Computed values

| Compound | Space group | Case | Functional | Result |
|---|---|---|---|---|
| CaAg$_{4}$W$_{3}$O$_{12}$ | #13 | - | r2SCAN meta-GGA | average surface energy of the equilibrium crystal shape 0.55 J m⁻²; relative area of the most exposed facet family in the Wulff construction 17 %; Wulff shape flatness 1.13; elongation of the Wulff shape 1.27; degree of sphericity of the equilibrium crystal habit 0.93; formation energy ΔE$_{f}$ for a 5 nm crystallite -1.770 eV/atom |
| Zn$_{5}$In$_{4}$N$_{6}$ | #166 | - | r2SCAN meta-GGA | average surface energy of the equilibrium crystal shape 0.83 J m⁻²; relative area of the most exposed facet family in the Wulff construction 45 %; Wulff shape flatness 1.52; elongation of the Wulff shape 1; formation energy ΔE$_{f}$ for a 5 nm crystallite 0.098 eV/atom |
| Zn$_{15}$Ge | #187 | face: (0 0 1) | r2SCAN+rVV10 | average surface energy of the equilibrium crystal shape 0.77 J m⁻²; Wulff shape flatness 1.59; elongation of the Wulff shape 1; degree of sphericity of the equilibrium crystal habit 0.89; formation energy ΔE$_{f}$ for a 5 nm crystallite 0.148 eV/atom; contribution of {0001} to the surface area of the equilibrium crystal shape (ECS) 33 % |
| Ta$_{5}$Se$_{11}$ | #63 | - | r2SCAN+rVV10 | average surface energy of the equilibrium crystal shape 0.45 J m⁻²; relative area of the most exposed facet family in the Wulff construction 36 %; Wulff shape flatness 1.01; elongation of the Wulff shape 1.6; degree of sphericity of the equilibrium crystal habit 0.86; formation energy ΔE$_{f}$ for a 5 nm crystallite -0.766 eV/atom |
| PuOTe | #129 | - | r2SCAN meta-GGA | average surface energy of the equilibrium crystal shape 0.32 J m⁻²; relative area of the most exposed facet family in the Wulff construction 65 %; Wulff shape flatness 4.72; elongation of the Wulff shape 1; degree of sphericity of the equilibrium crystal habit 0.65; formation energy ΔE$_{f}$ for a 5 nm crystallite -2.342 eV/atom |
| RbLaZrO4 | P-421m | - | r2SCAN meta-GGA | average surface energy of the equilibrium crystal shape 0.44 J m⁻²; relative area of the most exposed facet family in the Wulff construction 69 %; Wulff shape flatness 4.22; elongation of the Wulff shape 1; degree of sphericity of the equilibrium crystal habit 0.65; formation energy ΔE$_{f}$ for a 5 nm crystallite -3.225 eV/atom |
| Hf$_{3}$Zr$_{7}$TlC$_{9}$Sb | #156 | - | r2SCAN meta-GGA | average surface energy of the equilibrium crystal shape 0.37 J m⁻²; relative area of the most exposed facet family in the Wulff construction 90 %; Wulff shape flatness 17.09; elongation of the Wulff shape 1 |
| Li2PdH2 | I4/mmm | - | r2SCAN meta-GGA | average surface energy of the equilibrium crystal shape 0.48 J m⁻²; relative area of the most exposed facet family in the Wulff construction 49 %; Wulff shape flatness 1.83; elongation of the Wulff shape 1; degree of sphericity of the equilibrium crystal habit 0.80; formation energy ΔE$_{f}$ for a 5 nm crystallite -0.419 eV/atom |